We ran HSE06 on a free-standing 2D crystal of BiSbTe₃ (remark: doubtful) and found that its calculated smallest direct gap is 1.444 eV.